Calculated properties

At the r2SCAN level, NiSi3P (P-3m1) shows a total magnetic moment per atom of 0.0 μB per atom.